Simulation summary

We ran GGA-PBEsol on interstitial O at the Σ3 (111)[1-10] symmetric tilt grain boundary in CsCl-type NiAl (1.76 solute atoms per nm²) (remark: not checked against measurements) and found that its most-stable-site segregation energy, bulk NiAl same-site reference, negative when bound is -1.32 eV.